First-principles data

| crystal | system | method | remark | log10 of the net rate per site in s⁻¹ at 150 °C, for this reaction in the absence of competing ones | log10 of the net rate per site in s⁻¹ at 250 °C, for this reaction in the absence of competing ones | log10 of the net rate per site in s⁻¹ at 350 °C, for this reaction in the absence of competing ones |
|---|---|---|---|---|---|---|
| amorphous HfO<sub>2</sub> with 6.7×10¹⁴ OH/cm² | reaction O-H* + HfCp(NMe2)3 → O-Hf(C5H5)(NMe2)2* + HNMe2 (HfCp(NMe2)3 = (cyclopentadienyl)tris(dimethylamido)hafnium) at a full inhibitor layer of acetic acid (bound by AcOH + OH* → C2H3O2* + H2O; 6.7 per nm²), less one molecule per cell,, 1.19 nm² supercell, gas pressure 10 Pa | transition-state theory on r2SCAN+rVV10 | not checked against measurements; a surface atom is drawn up, over an unknown barrier; from a constrained structure, not a true saddle; one patch of a glass that a learned potential made; other bonds change too; the inhibitors move aside, over an unknown barrier; the separated products may be too high; the top may be a constrained point on the way into the layer; with estimated vibrations | -22.8 | -19.8 | -17.7 |